When an O atom (bonded to 3 In and 1 Ga; 2.70 Å from the defect) at an O vacancy holding one H (charge -1; as H on metal; the missing O was bonded to 3 In and 1 Ga; nearest metals Ga at 1.8 Å, In at 2.2 Å, In at 2.4 Å, In at 2.7 Å and Ga at 2.8 Å) in a-InGaO (In:Ga = 1:2) is calculated with LAK on r2SCAN geometries (remark: such values missed their lab check; a learned potential made the glass; metals trap two of the electrons, and in HSE06 such forms are almost never as stable as charge +1; includes a lasting rearrangement of the glass; the sign means little, as η is near 1), the NQCC C_Q for ¹⁷O is 1.63 MHz.
We ran HSE06 on r2SCAN geometries on an O atom (bonded to 2 Ga and 1 Zn; 2.61 Å from the defect) at an O vacancy (charge 0; the missing O was bonded to 2 Ga and 1 Zn; nearest metals Ga at 1.2 Å, Ga at 1.7 Å, Zn at 2.7 Å, Ga at 3.1 Å and Zn at 3.3 Å) in a-GaZnO (Ga:Zn = 1:1) (remark: such values missed their lab check; a learned potential made the glass) and found that its NQCC C_Q for ¹⁷O is 4.35 MHz.
We ran r2SCAN meta-GGA on an O atom (bonded to 1 In and 2 Ga; 3.82 Å from the defect) at interstitial H (charge -1; as H on metal; nearest metals Ga at 1.6 Å, In at 2.0 Å, In at 3.3 Å, Ga at 3.4 Å and Ga at 3.5 Å) in a-InGaO (In:Ga = 1:5) (remark: such values missed their lab check; a learned potential made the glass; usually not the lowest form at this charge) and found that its NQCC C_Q for ¹⁷O is 4.65 MHz and its quadrupole asymmetry parameter η is 0.71.
When an O atom (bonded to 1 In and 2 Ga; 3.24 Å from the defect) at an O vacancy holding one H (charge -1; as H on metal; the missing O was bonded to 2 In and 1 Zn; nearest metals In at 1.8 Å, In at 1.9 Å, Zn at 2.2 Å, Ga at 3.3 Å and Zn at 3.5 Å) in InGaZnO₄ (amorphous, quench rate = 3 K/ps) is calculated with HSE06 on r2SCAN geometries (remark: such values missed their lab check; a learned potential made the glass; it may ionize in a larger cell; metals trap two of the electrons, and in HSE06 such forms are almost never as stable as charge +1), the NQCC C_Q for ¹⁷O is 5.39 MHz.
When an O atom (neighbours Ga at 1.89 Å (which has 3 O), Ga at 1.98 Å (5 O), Ga at 2.06 Å (5 O); 3.02 Å from the defect) at an O vacancy (charge 0; the missing O was bonded to 3 Ga and 1 Zn; nearest metals Ga at 1.4 Å, Ga at 1.8 Å, Zn at 2.6 Å, Ga at 2.8 Å and Ga at 3.5 Å) in amorphous Ga-Zn oxide (Ga:Zn = 5:1) is calculated with LAK on r2SCAN geometries (remark: such values missed their lab check; a learned potential made the glass; includes a lasting rearrangement of the glass; the sign means little, as η is near 1), the NQCC C_Q for ¹⁷O is 3.78 MHz and the quadrupole asymmetry parameter η is 0.99.
We ran r2SCAN meta-GGA on an O atom (of a hydroxyl; neighbours Zn at 2.09 Å (which has 4 O), In at 2.13 Å (5 O), Zn at 2.22 Å (5 O); H at 1.041 Å; 1.04 Å from the defect) at interstitial H (charge -1; as a hydroxyl; nearest metals Zn at 2.4 Å, Ga at 2.5 Å, In at 2.6 Å, Zn at 2.7 Å and Zn at 2.7 Å) in a-InGaZnO (In:Ga:Zn = 1:4:1) (remark: such values missed their lab check; a learned potential made the glass; it may ionize in a larger cell; metals trap two of the electrons, and in HSE06 such forms are almost never as stable as charge +1) and found that its NQCC C_Q for ¹⁷O is -2.16 MHz and its quadrupole asymmetry parameter η is 0.18.
We ran r2SCAN meta-GGA on an O atom (bonded to 2 Ga and 1 Zn; 2.99 Å from the defect) at interstitial H (charge -1; as H on metal; nearest metals Zn at 1.6 Å, Zn at 1.7 Å, Ga at 2.7 Å, Zn at 3.0 Å and Ga at 3.5 Å) in amorphous Ga-Zn oxide (Ga:Zn = 1:2) (remark: such values missed their lab check; a learned potential made the glass; usually not the lowest form at this charge; includes a lasting rearrangement of the glass) and found that its NQCC C_Q for ¹⁷O is 5.17 MHz and its quadrupole asymmetry parameter η is 0.73.
When an O atom (bonded to 2 In and 1 Ga at 1.81 to 2.17 Å) (the higher in coupling of 2 such) in a-InGaO (In:Ga = 1:1) (quenched structure 7, no defects) is calculated with HSE06 on r2SCAN geometries (remark: such values missed their lab check; a learned potential made the glass), the NQCC C_Q for ¹⁷O is 5.64 MHz.
When an O atom (bonded to 3 In and 1 Zn; 2.73 Å from the defect) at an O vacancy holding one H (charge -1; as H on metal; the missing O was bonded to 3 In; nearest metals In at 1.8 Å, In at 2.1 Å, In at 2.7 Å, In at 3.5 Å and In at 3.6 Å) in a-InZnO (In:Zn = 2:1) is calculated with r2SCAN meta-GGA (remark: such values missed their lab check; a learned potential made the glass; it may ionize in a larger cell; metals trap two of the electrons, and in HSE06 such forms are almost never as stable as charge +1), the NQCC C_Q for ¹⁷O is -2.10 MHz and the quadrupole asymmetry parameter η is 0.63.
We ran HSE06 on r2SCAN geometries on an O atom (bonded to 1 Ga and 3 Zn at 1.94 to 2.05 Å) in a-GaZnO (Ga:Zn = 1:5) (quenched structure 3, no defects) (remark: such values missed their lab check; a learned potential made the glass) and found that its NQCC C_Q for ¹⁷O is -2.63 MHz.
We ran r2SCAN meta-GGA on an O atom (bonded to 2 Ga and 1 Zn; 2.61 Å from the defect) at an O vacancy holding one H (charge -1; as H on metal; the missing O was bonded to 2 In and 2 Zn; nearest metals In at 1.4 Å, In at 2.3 Å, Zn at 2.4 Å, Zn at 3.1 Å and Zn at 3.1 Å) in amorphous In-Ga-Zn oxide (In:Ga:Zn = 2:1:3) (remark: such values missed their lab check; a learned potential made the glass; it may ionize in a larger cell; metals trap two of the electrons, and in HSE06 such forms are almost never as stable as charge +1) and found that its NQCC C_Q for ¹⁷O is 5.85 MHz and its quadrupole asymmetry parameter η is 0.64.
We ran r2SCAN meta-GGA on an O atom (bonded to 2 In and 1 Ga at 1.86 to 2.11 Å) in a-InGaO (In:Ga = 2:1) (quenched structure 6, no defects) (remark: such values missed their lab check; a learned potential made the glass) and found that its NQCC C_Q for ¹⁷O is 4.69 MHz and its quadrupole asymmetry parameter η is 0.57.
When an O atom (bonded to 2 In and 1 Ga; 3.98 Å from the defect) at interstitial H (charge -1; as a hydroxyl; nearest metals Ga at 2.4 Å, In at 2.5 Å, In at 2.8 Å, In at 3.0 Å and In at 3.6 Å) in a-InGaZnO (In:Ga:Zn = 3:2:1) is calculated with LAK on r2SCAN geometries (remark: such values missed their lab check; a learned potential made the glass; it may ionize in a larger cell; metals trap two of the electrons, and in HSE06 such forms are almost never as stable as charge +1), the NQCC C_Q for ¹⁷O is 5.16 MHz.
When an O atom (bonded to 2 Ga and 1 Zn; 3.21 Å from the defect) at an O vacancy holding two H (charge 0; as two H on metals; the missing O was bonded to 2 Ga and 2 Zn; nearest metals Ga at 2.2 Å, Ga at 2.4 Å, Zn at 2.5 Å, Zn at 2.6 Å and Ga at 3.6 Å) in a-GaZnO (Ga:Zn = 2:1) is calculated with r2SCAN meta-GGA (remark: such values missed their lab check; a learned potential made the glass), the NQCC C_Q for ¹⁷O is 5.16 MHz and the quadrupole asymmetry parameter η is 0.41.